{"compound": "Gd2Mo3O12", "space_group": "C2/c", "method": "r2SCAN", "formation energy [eV/atom]": -2.7}